First-principles data

rVV10 gives ordered WSe0.25Te1.75 (P3m1) a calculated minimum direct band gap of 0.635 eV.